ZnAg<sub>4</sub>La (F-43m, no. 216), Ni at the Ag position, 1 in 16
functional: hybrid DFT (HSE06)
density of electronic states g(E) within roughly 0.4 eV on either side of the Fermi level: 0.424 states/eV per atom

Mg2Pt6B (Fm-3m), Ca substituting for Mg, 1 in 8
functional: DFT-PBEsol
density of electronic states g(E) within roughly 0.4 eV on either side of the Fermi level: 0.483 states/eV per atom

Zr2VFe3 (P63/mmc), Sn substituting for V, 1 in 6
functional: DFT (r2SCAN)
remark: doubtful
density of electronic states g(E) within roughly 0.4 eV on either side of the Fermi level: 0.770 states/eV per atom
spin polarization near E<sub>F</sub>: 9.47 %
total spin magnetic moment of the cell: 24.2 μ_B
largest atomic spin magnetic moment: 2.477 μ_B

SbTe<sub>5</sub> (P2/m, no. 10), P at the Sb position, 1 in 4
functional: DFT (r2SCAN)
remark: doubtful: the cells may differ in a second way, such as a distortion that only some of them made, so their differences needn't come from the stated change
density of electronic states g(E) within roughly 0.4 eV on either side of the Fermi level: 0.336 states/eV per atom

ZnAuLa<sub>2</sub>Si<sub>2</sub> (P-6m2, no. 187), K at the La position, 1 in 8
functional: DFT (r2SCAN)
density of electronic states g(E) within roughly 0.4 eV on either side of the Fermi level: 0.485 states/eV per atom

HfIn2 (P4/mmm), Sn substituting for In, 1 in 16
functional: hybrid DFT (HSE06)
density of electronic states g(E) within roughly 0.4 eV on either side of the Fermi level: 0.553 states/eV per atom

LaPd2O4 (I41/a), neutral Pd vacancy, 28-atom cell
functional: hybrid DFT (HSE06)
density of electronic states g(E) within roughly 0.4 eV on either side of the Fermi level: 0.396 states/eV per atom

AlAu<sub>3</sub>Y<sub>4</sub> (Pmm2, no. 25)
functional: DFT-PBEsol
density of electronic states g(E) within roughly 0.4 eV on either side of the Fermi level: 0.846 states/eV per atom

Hf<sub>4</sub>C<sub>2</sub>AsS (P-6m2, no. 187)
functional: r2SCAN+D3(BJ)-ATM+SOC
density of electronic states g(E) within roughly 0.4 eV on either side of the Fermi level: 0.325 states/eV per atom

Ir<sub>3</sub>Mn (I4/mmm, no. 139)
functional: DFT (r2SCAN)
density of electronic states g(E) within roughly 0.4 eV on either side of the Fermi level: 0.810 states/eV per atom
largest atomic spin magnetic moment: 3.582 μ_B

Al<sub>3</sub>InAu<sub>2</sub> (P-4m2, no. 115), neutral Au-on-In antisite defect, 24-atom cell
functional: r2SCAN+D3(BJ)
density of electronic states g(E) within roughly 0.4 eV on either side of the Fermi level: 0.304 states/eV per atom

MoTaC<sub>2</sub> (P-3m1, no. 164), B at the C position, 1 in 18
functional: r2SCAN+SOC
density of electronic states g(E) within roughly 0.4 eV on either side of the Fermi level: 0.575 states/eV per atom

RuSnSr<sub>2</sub>O<sub>6</sub> (C2/m, no. 12)
functional: DFT (LDA)
density of electronic states g(E) within roughly 0.4 eV on either side of the Fermi level: 0.410 states/eV per atom
spin polarization near E<sub>F</sub>: -64.88 %
largest atomic spin magnetic moment: 1.348 μ_B

Ta<sub>5</sub>Si<sub>3</sub> (pentatantalum trisilicide) (Fmmm, no. 69), Ni at the Si position (9-fold site), 1 in 12
functional: DFT-PBEsol
density of electronic states g(E) within roughly 0.4 eV on either side of the Fermi level: 0.327 states/eV per atom

MoW<sub>2</sub>TaSi<sub>8</sub> (C2/m, no. 12), neutral C in an interstitial position, 36-atom cell
functional: DFT-PBEsol
density of electronic states g(E) within roughly 0.4 eV on either side of the Fermi level: 0.231 states/eV per atom

BiZnTi<sub>6</sub> (P-6m2, no. 187), Pb at the Bi position, 1 in 6
functional: r2SCAN+SOC
remark: doubtful: the average over energy may be far from the value at the Fermi level itself, and can even change the other way
density of electronic states g(E) within roughly 0.4 eV on either side of the Fermi level: 1.083 states/eV per atom